Computed values

With r²SCAN+rVV10, we obtain for HgMnCl4 (space group P2/m, #10) a modulus of rigidity of 8 GPa and a modulus of elasticity in tension of 21 GPa. Calculations on Li2CdTiO4 (space group P4122) with r2SCAN meta-GGA yield a modulus of rigidity of 58 GPa and a modulus of elasticity in tension of 150 GPa.